Computed values

DFT-r2SCAN run on triclinic Hg2RhF8 (P-1) finished: electrons per atom (filled shells, Hg 5d) = 9.9, band centre from the valence band top (filled shells, Hg 5d) = -4.34 eV, electrons per atom (filled shells, Rh 4d) = 6.6, band centre from the valence band top (filled shells, Rh 4d) = -3.21 eV, electrons per atom (filled shells, F 2p) = 5.6, band centre from the valence band top (filled shells, F 2p) = -3.53 eV
DFT-r2SCAN run on triclinic NaGdP2S6 (P-1) finished: effective density of valence states at 300 K = 1.5e+20 per cm³, distance to the next valence band of its spin = 0.06 eV, distance to the valence top of the other spin = 0.02 eV
r2SCAN+rVV10 run on monoclinic Cs2BaSn2Se4 (C2/m) finished: electrons per atom (filled shells, Sn 5p) = 2.1, electrons per atom (filled shells, Se 4p) = 4.9, band centre from the valence band top (filled shells, Se 4p) = -2.20 eV
DFT-HSE06 run on orthorhombic BaCu2HfS4 (I222) finished: calculated least direct gap = 2.53 eV, calculated band gap with spin-orbit coupling = 2.32 eV, calculated least direct gap with spin-orbit coupling = 2.49 eV
DFT-r2SCAN run on monoclinic Ag3Au3Sn2 (C2/m) finished: width of hyperbolic range = 0.00 eV, mean interband ε2 from 800 to 2500 nm = 45
DFT-r2SCAN run on C15 LaRu2 (Fd-3m) finished: colour CIELAB (L*) = 85, colour CIELAB (a*) = 3, colour CIELAB (b*) = 8, colour CIELAB (C*) = 9
r2SCAN+rVV10 run on hexagonal AcHBr2 (P63/mmc) finished: nearest neighbours (Ac–H) = 2.47 Å, nearest neighbours (Ac–Br) = 3.17 Å
r2SCAN+U run on trigonal FeCrIrO6 (P-31c) finished: nearest neighbours (Cr–O) = 1.94 Å, nearest neighbours (Ir–O) = 1.94 Å, nearest neighbours (Fe–O) = 2.03 Å
DFT-r2SCAN run on orthorhombic Mg3Ga2Al (Ibam) finished: mean Bader basin volume (Mg) = 7.5 Å³, mean Bader basin volume (Ga) = 39.2 Å³, mean Bader basin volume (Al) = 16.8 Å³
DFT-r2SCAN run on monoclinic Sr3Ga2Ge4 (C2/m) finished: sunlight absorbed by an opaque piece = 51 %, daylight through a 10 nm film = 21 %, width of hyperbolic range = 0.00 eV, mean interband ε2 from 800 to 2500 nm = 14
DFT-r2SCAN run on tetragonal Zn4AsNCl2 (I-4) finished: distance to the next valence band = 0.00 eV
r2SCAN+rVV10 run on C6H4Cu2N2S2 (Ama2) (remark: elastically unstable) finished: elastic constant (C44) = 14.9 GPa, elastic constant (C55) = 3.6 GPa, elastic constant (C66) = -3.9 GPa
DFT-HSE06 run on half-Heusler DyPtSb (remark: 4f levels left out) finished: calculated least direct gap = 0.77 eV
r2SCAN+rVV10 run on triclinic C6H20FeN14O8 (P-1) finished: elastic constant (C24) = 0.8 GPa, elastic constant (C25) = 1.0 GPa, elastic constant (C26) = -2.4 GPa, elastic constant (C34) = 13.5 GPa, elastic constant (C35) = 1.2 GPa, elastic constant (C36) = 3.0 GPa
DFT-HSE06 run on tetragonal Co2MnS4 (P4122) finished: calculated band gap = 0.00 eV
r2SCAN+rVV10 run on monoclinic NaCa2PaSe4 (P2/m) finished: net moment = 0.00 μB/atom
DFT-r2SCAN run on La2Au5Al8Si2 (Cmmm) finished: shear modulus = 50.2 GPa, Young's modulus = 131 GPa, Poisson ratio = 0.30, density = 7.69 g/cm³, hydrostatic bulk modulus = 109 GPa, universal anisotropy index = 0.14
DFT-r2SCAN run on tetragonal Pd6AgSb (P4/mmm) finished: mean Bader basin volume (Pd) = 15.8 Å³, mean Bader basin volume (Ag) = 15.3 Å³, mean Bader basin volume (Sb) = 16.6 Å³
DFT-r2SCAN run on tetragonal Ti2Pd3Au (P4mm) finished: shear modulus = 56.6 GPa, Young's modulus = 154 GPa, Poisson ratio = 0.36, density = 10.9 g/cm³, hydrostatic bulk modulus = 179 GPa, universal anisotropy index = 2.4
DFT-r2SCAN run on hexagonal HfNbCAs (P63mc) finished: resistivity times mean free path along worst axis = 50.2 ×10⁻¹⁶ Ω m²
DFT-HSE06 run on orthorhombic PbBi2Fe2TiO9 (Cmm2) finished: calculated band gap = 3.01 eV
DFT-r2SCAN run on HfAg2Zn3 (P6/mmm) finished: states at Fermi level with spin-orbit coupling = 0.31 per eV per atom
DFT-r2SCAN run on La3Mg9Ag2 (Immm) finished: plasma frequency = 2.70 eV, rms Fermi velocity = 3.11 ×10⁵ m/s, resistivity times mean free path = 22.9 ×10⁻¹⁶ Ω m², lowest plasma frequency = 2.48 eV, highest plasma frequency = 2.85 eV, resistivity times mean free path along best axis = 20.2 ×10⁻¹⁶ Ω m²
r2SCAN+rVV10 run on tetragonal ZrPTe (P4/nmm) finished: mean interband ε2 from 800 to 2500 nm = 8.5
r2SCAN+rVV10 run on yellow-phase RbSnI3 finished: elastic constant (C11) = 19.4 GPa, elastic constant (C12) = 14.1 GPa, elastic constant (C13) = 13.4 GPa, elastic constant (C22) = 27.5 GPa, elastic constant (C23) = 12.0 GPa, elastic constant (C33) = 28.9 GPa
DFT-HSE06 run on triclinic C10H24CuN4O14 (P-1) finished: calculated band gap = 4.53 eV
DFT-r2SCAN run on tetragonal YBiV2O8 (I-4m2) finished: bulk over shear modulus = 2.93, longitudinal sound speed = 6.01 km/s, transverse sound speed = 2.91 km/s, mean sound speed = 3.27 km/s, Debye temperature = 406 K, minimum lattice thermal conductivity = 1.1 W/(m K)
DFT-r2SCAN run on orthorhombic LiSrGe2 (Pnma) finished: reflectance (450 nm) = 37 %, reflectance (550 nm) = 33 %, reflectance (633 nm) = 36 %, reflectance (650 nm) = 36 %
DFT-r2SCAN run on monoclinic Hf2ZrNi2Pd2P4 (Pm) finished: electrons per atom (filled shells, Hf 5d) = 3.1, band centre from the Fermi level (filled shells, Hf 5d) = -3.54 eV, electrons per atom (filled shells, Zr 4d) = 3.2, band centre from the Fermi level (filled shells, Zr 4d) = -3.41 eV, electrons per atom (filled shells, Ni 3d) = 8.9, band centre from the Fermi level (filled shells, Ni 3d) = -2.66 eV
DFT-r2SCAN run on monoclinic Sc2MgHfP4 (P2/m) finished: unscreened plasma energy of free electrons = 2.28 eV, least unscreened plasma energy over polarisations = 2.21 eV, lowest plasmon = 18.00 eV, sunlight absorbed by an opaque piece = 58 %, daylight through a 10 nm film = 29 %, width of hyperbolic range = 0.00 eV
r2SCAN + spin-orbit coupling run on elpasolite Cs2NaScF6 (Fm-3m) finished: valence spin splitting = 0.00 meV, valence spin splitting coefficient α = 0.00 eV Å, conduction split off energy = 0.025 eV, conduction spin splitting = 0.00 meV, conduction spin splitting coefficient α = 0.00 eV Å
r2SCAN+rVV10 run on orthorhombic Tl2CuCdBr5 (Cmc21) finished: field gradient Vzz (Cu) = 4.95 ×10²¹ V/m², field gradient's asymmetry (Cu) = 0.25, quadrupole coupling size (Cu) = 26.3 MHz, highest NQR line (Cu) = 13.3 MHz, field gradient Vzz (Cd) = -2.72 ×10²¹ V/m², field gradient's asymmetry (Cd) = 0.95